Compound  Case  Functional  Remark  Result
reaction RuO(dmbd)* → Ru(dmbd)* + O* on Ru(0001)  dmbd: 2,3-dimethylbutadiene  harmonic transition-state theory on r2SCAN+rVV10//rev-vdW-DF2  the same calculation in rev-vdW-DF2 missed its lab check on barriers  log10 of the forward rate constant in s⁻¹ (200 °C) 10.8; log10 of the forward rate constant in s⁻¹ (300 °C) 11.1; log10 of the forward rate constant in s⁻¹ (400 °C) 11.2; log10 of the backward rate constant in s⁻¹ (300 °C, per site at unit coverages) 5.7
the reaction NH2N* → NH2* + N* on Mo(111)  -  harmonic transition-state theory on r2SCAN+rVV10//rev-vdW-DF2  the same calculation in rev-vdW-DF2 missed its lab check on barriers  log10 of the forward rate constant in s⁻¹ (200 °C) 10.1; log10 of the forward rate constant in s⁻¹ (300 °C) 10.7; log10 of the forward rate constant in s⁻¹ (400 °C) 11.1
the reaction CH3CH* + O* → CH3C* + OH* on Rh(211)  -  harmonic transition-state theory on r2SCAN+rVV10//rev-vdW-DF2  the same calculation in rev-vdW-DF2 missed its lab check on barriers; the slab's lower magnetic state isn't used  log10 of the forward rate constant in s⁻¹ (200 °C, per site at unit coverages) 2.1; log10 of the forward rate constant in s⁻¹ (300 °C, per site at unit coverages) 4.0; log10 of the forward rate constant in s⁻¹ (400 °C, per site at unit coverages) 5.3; log10 of the backward rate constant in s⁻¹ (300 °C, per site at unit coverages) -3.0